Simulation summary

The etch step F2(g) → F (on the site's neighbour Ge) + F (on the site's own Ge), with the surface's Ge-Ge (the named bond) parted (the first reaction of F2 near the Ge-Ge chain bond of (*Ge)(*GeH)2GeF) on H-covered Ge(110) with one adatom bound to each topmost Ge (simulation cell of 1.36 nm²) was studied in r2SCAN+rVV10 (remark: not checked against measurements), where its reaction energy ΔE_r (product relative to isolated reactants) equals -5.72 eV.
Within HSE06 ΔSCF on r2SCAN+rVV10 geometries, a Hf atom (bonded to 4 Cl, and to 2 N of the surface) of intact adsorbed HfCl4 on (10-10)-oriented GaN whose outermost Ga atoms each carry one NH2 and whose outermost N atoms each carry one H (areal coverage of 1.01 per square nanometer) (remark: not checked against measurements; less sure for a transition metal in a compound) is found to have a Hf 4f7/2 core-level shift with respect to Hf bound to 4 Cl atoms in gaseous HfCl4 of -3.15 eV.
the gas-phase dissociative ionization e⁻ + Sc(iPr)Cl2 → ScCl2 + iPr⁺ + 2 e⁻ was studied in PBE0-D3(BJ)//ωB97X-D3(BJ) (remark: not checked against measurements), where its thermochemical threshold at 0 K equals 10.07 eV.
An O atom (bonded to 4 Zn; 3.87 Å from the defect) at interstitial H (charge -1; as a hydroxyl; nearest metals Zn at 2.4 Å, Zn at 2.5 Å, Zn at 2.5 Å, Zn at 2.8 Å and Zn at 3.1 Å) in amorphous Ga-Zn oxide (Ga:Zn = 1:5) was studied in r²SCAN (remark: not checked against measurements; a learned potential made the glass; it may ionize in a larger cell; metals trap two of the electrons, and in HSE06 such forms are almost never as stable as charge +1; without the cell's charged background, about 0.2 eV higher per unit of positive charge; with the core hole its sign may differ), where its initial-state chemical shift of the O 1s binding energy from its mean in the defect-free film equals -0.27 eV and its initial-state O 1s core-level binding energy shift relative to the same atom in the defect-free structure equals -0.16 eV.